DFT results

- LiI, (110) film, about 10 Å thick, with Ag for the outermost Li: DFT (PBEsol) E_vac − E_CBM 4.17 eV